disordered RuO2 layer on Ru(0001), with 3.8 OH per nm² (a model of ruthenium's native oxide), reaction C4H9S* + H2O → BuSH + OH* at a full inhibitor layer of butanethiol (bound by BuSH + OH* → C4H9S* + H2O; 3.8 per nm²), 1.57 nm² cell by r²SCAN+rVV10 (remark: this method missed its lab check on layers' densities and losses; a higher saddle may lie on the way; a structure isn't fully relaxed; its electronic state is in doubt; one patch of a glass that a learned potential made) -> activation barrier from the adsorbed state 1.97 eV
H-passivated Ge(100)-2×1 with each dimer atom bonded to one H, reaction Ge-H* + AsH3 → Ge-AsH2* + H2, lateral cell area: 1.28 nm² by optB88-vdW//r²SCAN+rVV10 (remark: r2SCAN+rVV10 missed its lab check on barriers; a lower path may exist) -> activation barrier from the adsorbed state 1.64 eV, apparent barrier (transition state vs. separated reactants) 1.38 eV
Cu2O(100) terminated by 5.6 bridging OH per nm² (native Cu oxide model) with the chemisorbed product of MoOF4 at O-H*, namely O-MoOF3*, after HF is eliminated, reaction MoOF3* + H2 → MoHF3(OH)*, lateral cell area: 1.43 nm² by HSE06-D3(BJ)//r²SCAN+rVV10 (remark: not checked against measurements; its electronic state is in doubt; the precursor's own reaction is doubtful) -> activation barrier from the adsorbed state 1.68 eV, apparent barrier (transition state vs. separated reactants) 1.57 eV, energy change of reaction from isolated reactants to adsorbed products 1.01 eV
TiN(111), with a full layer of O in the places of the next N, and H on one O in three, carrying the product of O-H* + MoOCl4 → O-MoOCl3* + HCl, reaction MoOCl3* + H2 → MoHCl3(OH)*, 0.93 nm² cell by optB88-vdW//r²SCAN+rVV10 (remark: not checked against measurements; other bonds change too; the precursor's own reaction is doubtful) -> activation barrier from the adsorbed state 1.57 eV, apparent barrier (transition state vs. separated reactants) 1.46 eV, ΔEr for forming the adsorbed products from the non-interacting reactants, with the surface annealed 0.27 eV
bare Cu(111), reaction SiMe2Cl2 → SiC2H6Cl* + Cl* (SiMe2Cl2 = dichlorodimethylsilane), 0.88 nm² cell by r²SCAN+rVV10 (remark: this method missed its lab check on barriers) -> activation barrier from the adsorbed state 0.88 eV, apparent barrier (transition state vs. separated reactants) 0.34 eV
amorphous SiO2 with 4.1 OH per nm², carrying the product of O-H* + WCl5 → O-WCl4* + HCl, reaction WCl4* + H2 → WHCl3* + HCl, 1.45 nm² cell by r²SCAN+rVV10 (remark: not checked against measurements; one patch of a glass that a learned potential made; the precursor's own reaction is doubtful; the saddle may be that of another motion; the slab has a lower form) -> activation barrier from the adsorbed state 1.04 eV, apparent barrier (transition state vs. separated reactants) 0.97 eV
native oxide of molybdenum, modeled as amorphous MoO3 with 4.1 OH per nm², reaction O-H* + Ru(PhEt)(Et-chd) → O-Ru(PhEt)(Et-chd·H)* (Ru(PhEt)(Et-chd) = (1-ethyl-1,4-cyclohexadiene)(ethylbenzene)ruthenium), lateral cell area: 1.46 nm² by optB88-vdW//r²SCAN+rVV10 (remark: r2SCAN+rVV10 missed its lab check on barriers; a lower path may exist; from a constrained structure, not a true saddle; one patch of a glass that a learned potential made) -> activation barrier from the adsorbed state 1.66 eV, apparent barrier (transition state vs. separated reactants) -0.73 eV
Si0.5Ge0.5(100)-(2×1):Cl (1 Cl per dimer atom), reaction SiH3Cl → SiH3* + Cl* (opening one of the surface's Si-Ge bonds), lateral cell area: 1.22 nm² by ωB97M-V//r²SCAN+rVV10 (remark: r2SCAN+rVV10 missed its lab check on barriers; a lower path may exist; one random arrangement of the alloy) -> activation barrier from the adsorbed state 2.34 eV, apparent barrier (transition state vs. separated reactants) 2.11 eV
Si(100)-2×1 fully covered by H–Si–Si–NH2 dimers with the same orientation along the row, reaction Si-H* + MoOCl4 → Si-Cl* + MoHOCl3, lateral cell area: 1.18 nm² by r²SCAN+rVV10 (remark: this method missed its lab check on barriers; an electron probably moves on adsorption) -> activation barrier from the adsorbed state 0.95 eV
amorphous WO3 with 4.1 OH per nm² (a model of tungsten's native oxide), reaction O-H* + Mo(MeCp)(CO)2(NO) → O-Mo(CO)2(NO)* + MeCpH (Mo(MeCp)(CO)2(NO) = dicarbonyl(methylcyclopentadienyl)(nitrosyl)molybdenum), 1.46 nm² cell by HSE06-D3(BJ)//r²SCAN+rVV10 (remark: r2SCAN+rVV10 missed its lab check on barriers; a lower path may exist; one patch of a glass that a learned potential made) -> activation barrier from the adsorbed state 0.69 eV, apparent barrier (transition state vs. separated reactants) -0.06 eV
clean molybdenum (110) surface, reaction Hf(MeCp)2Me2 → Hf(MeCp)2Me* + Me* (Hf(MeCp)2Me2 = dimethylbis(methylcyclopentadienyl)hafnium), lateral cell area: 1.12 nm² by RPBE//r²SCAN+rVV10 (remark: r2SCAN+rVV10 missed its lab check on barriers; from a constrained structure, not a true saddle; the adsorbed molecule has a nearly broken bond) -> activation barrier from the adsorbed state -0.16 eV
bare W(110), reaction [C6H5O3P]H* + MoCl5 → [C6H5O3P]MoCl4* + HCl at a full inhibitor layer of phenylphosphonic acid (bound by PhPO3H2 → PC6H6O3* + ½ H2; 2.0 per nm²), 1.48 nm² cell by r²SCAN+rVV10 (remark: not checked against measurements; the adsorbed precursor is ionized, so this holds only at about one per cell) -> activation barrier from the adsorbed state 0.65 eV
clean cobalt (0001) surface, reaction CoCp(CO)2 → Co(CO)2* + C5H5* (CoCp(CO)2 = dicarbonyl(cyclopentadienyl)cobalt), lateral cell area: 0.84 nm² by r²SCAN+rVV10 (remark: this method missed its lab check on barriers; a higher saddle may lie on the way; a lower path may exist; a structure isn't fully relaxed; an unconfirmed saddle; other bonds change too) -> activation barrier from the adsorbed state 0.03 eV, apparent barrier (transition state vs. separated reactants) -2.69 eV, maximum barrier from a local minimum on the reaction path 0.10 eV
amorphous HfO2 with 6.7×10¹⁴ OH/cm², reaction C5H7O2* + H2O → Hacac + OH* at a full inhibitor layer of acetylacetone (enol) (bound by Hacac + OH* → C5H7O2* + H2O; 3.3 per nm²), lateral cell area: 1.19 nm² by optB88-vdW//r²SCAN+rVV10 (remark: r2SCAN+rVV10 missed its lab check on layers' densities and losses; a lower path may exist; one patch of a glass that a learned potential made; the saddle may be that of another motion) -> activation barrier from the adsorbed state 1.97 eV, apparent barrier (transition state vs. separated reactants) 1.08 eV
AlN(0001), with NH2 on three in four of the top Al atoms and NH3 on the rest, carrying the product of N-H* + Ru(EtCp)(dmpd) → N-Ru(EtCp)* + Hdmpd, reaction Ru(EtCp)* + H2 → RuH* + EtCpH, 1.00 nm² cell by r²SCAN+rVV10 (remark: not checked against measurements; a lower path may exist; a structure isn't fully relaxed; the polar slab has an unscreened field; the precursor's own reaction is doubtful; the saddle covers only part of the step; the saddle may be that of another motion) -> activation barrier from the adsorbed state 2.09 eV, apparent barrier (transition state vs. separated reactants) 1.97 eV
hydroxylated rutile SnO2(110) surface, terminal OH density 4.7 nm⁻² and bridging OH density 4.7 nm⁻², reaction Mo(CO)6 → Mo(CO)5* + CO, lateral cell area: 1.29 nm² by HSE06-D3(BJ)//r²SCAN+rVV10 (remark: r2SCAN+rVV10 missed its lab check on barriers; sensitive to the slab's thickness) -> activation barrier from the adsorbed state 1.30 eV, apparent barrier (transition state vs. separated reactants) 0.79 eV
GaN(0001) with 75% of the surface Ga atoms bearing OH and 25% bearing H2O, reaction O-H* + MoF6 → O-MoF5* + HF, lateral cell area: 1.05 nm² by HSE06-D3(BJ)//r²SCAN+rVV10 (remark: r2SCAN+rVV10 missed its lab check on barriers; a higher saddle may lie on the way; includes a surface proton's move; the polar slab has an unscreened field; the slab has a lower form) -> activation barrier from the adsorbed state 0.49 eV
clean ruthenium (0001) surface, reaction CH3S* + H2O → MeSH + OH* at a full inhibitor layer of methanethiol (bound by MeSH → CH3S* + ½ H2; 6.3 per nm²), lateral cell area: 1.57 nm² by rev-vdW-DF2//r²SCAN+rVV10 (remark: r2SCAN+rVV10 missed its lab check on layers' densities and losses; a higher saddle may lie on the way) -> activation barrier from the adsorbed state 1.11 eV, apparent barrier (transition state vs. separated reactants) 0.65 eV
non-crystalline Si3N4 with areal densities of 4.3 F and 4.3 NH per square nanometre, reaction N-H* + Mo(PhEt)2 → N-Mo(PhEt)(PhEt·H)* (Mo(PhEt)2 = bis(ethylbenzene)molybdenum), lateral cell area: 1.16 nm² by r²SCAN+rVV10 (remark: this method missed its lab check on barriers; a lower path may exist; crowded by its periodic images; its edge-sharing tetrahedra may be unusually reactive; one patch of a glass that a learned potential made; the slab has a lower form) -> activation barrier from the adsorbed state 2.09 eV
hexagonal-phase La2O3(0001) hydroxylated to 10.0 OH groups/nm², reaction O-H* + MoO2Cl2 → O-MoOCl2(OH)*, lateral cell area: 1.20 nm² by r²SCAN+rVV10 (remark: this method missed its lab check on barriers; a higher saddle may lie on the way; includes a surface proton's move; other bonds change too; the saddle may be that of another motion; the slab has a lower form; the surface has many forms, and lower ones may exist) -> activation barrier from the adsorbed state 0.89 eV
hydroxylated monoclinic ZrO2(-111), with 4.5 bridging OH per nm², carrying the product of O-H* + Ru(dmpd)2 → O-Ru(dmpd)* + Hdmpd, reaction Ru(dmpd)* + H2 → RuH* + Hdmpd, lateral cell area: 1.33 nm² by optB88-vdW//r²SCAN+rVV10 (remark: not checked against measurements; includes a rearrangement of the surface; the precursor's own reaction is doubtful) -> activation barrier from the adsorbed state 0.83 eV
fluorine-functionalized amorphous Al2O3 at a coverage of 7.2 F/nm², reaction Hf(OtBu)4 → Hf(OtBu)3* + OtBu* (Hf(OtBu)4 = tetrakis(tert-butoxo)hafnium), lateral cell area: 2.22 nm² by HSE06-D3(BJ)//r²SCAN+rVV10 (remark: r2SCAN+rVV10 missed its lab check on barriers; a higher saddle may lie on the way; an unconfirmed saddle; includes a rearrangement of the surface; one patch of a glass that a learned potential made; the slab has a lower form) -> activation barrier from the adsorbed state 0.25 eV
clean (001) surface of C54-type TiSi2, reaction C5H4N* + H2 → pyridine + H* at a full inhibitor layer of pyridine (bound by pyridine → C5H4N* + H*; 3.8 per nm²), lateral cell area: 1.57 nm² by optB88-vdW//r²SCAN+rVV10 (remark: r2SCAN+rVV10 missed its lab check on layers' densities and losses; a higher saddle may lie on the way; other bonds change too; the slab has a lower form) -> activation barrier from the adsorbed state 1.34 eV, apparent barrier (transition state vs. separated reactants) 1.24 eV
clean rhodium (111) surface, reaction [C4H9S]* + MoCl5 → Cl* + [C4H9S]MoCl4 at a full inhibitor layer of butanethiol (bound by BuSH → C4H9S* + ½ H2; 7.0 per nm²), less one molecule per cell,, lateral cell area: 0.99 nm² by optB88-vdW//r²SCAN+rVV10 (remark: not checked against measurements; a higher saddle may lie on the way; a lower path may exist; from a constrained structure, not a true saddle; its electronic state is in doubt; r2SCAN+rVV10's magnetism here may be an artefact; the adsorbed precursor is ionized, so this holds only at about one per cell; the reference layer relaxed to a lower form; the true top may be higher) -> activation barrier from the adsorbed state 3.93 eV
amorphous InGaZnO4 with 6.9×10¹⁴ OH/cm², reaction Mo(PhEt)2 → Mo(PhEt)* + PhEt (Mo(PhEt)2 = bis(ethylbenzene)molybdenum), lateral cell area: 1.16 nm² by optB88-vdW//r²SCAN+rVV10 (remark: r2SCAN+rVV10 missed its lab check on barriers; a lower path may exist; an electron probably moves on adsorption; crowded by its periodic images; one patch of a glass that a learned potential made; the slab has a lower form) -> activation barrier from the adsorbed state 1.41 eV
clean platinum (111) surface, reaction C5H14NSi* → CH2* + C4H12NSi* at a full inhibitor layer of (dimethylamino)trimethylsilane (bound by SiMe3(NMe2) → SiC5H14N* + ½ H2; 1.8 per nm²), lateral cell area: 1.67 nm² by r²SCAN+rVV10 (remark: this method missed its lab check on layers' densities and losses) -> reaction barrier 0.72 eV
bare cubic TaN(100), distorted, reaction MoOCl4 → MoOCl3* + Cl*, 1.54 nm² cell by rev-vdW-DF2//r²SCAN+rVV10 (remark: r2SCAN+rVV10 missed its lab check on barriers; a bond of the adsorbed molecule is much longer than in the gas; a structure isn't fully relaxed; its electronic state is in doubt; other bonds change too; the ideal slab's distortion is peculiar to this cell) -> activation barrier from the adsorbed state 0.43 eV
bare TiC(100) surface, reaction RuCp2 → Ru(C5H5)* + C5H5* (RuCp2 = bis(cyclopentadienyl)ruthenium), lateral cell area: 1.21 nm² by r²SCAN+rVV10 (remark: this method missed its lab check on barriers; a lower path may exist; a structure isn't fully relaxed; the path was followed in a higher electronic state) -> activation barrier from the adsorbed state 2.18 eV, apparent barrier (transition state vs. separated reactants) 1.49 eV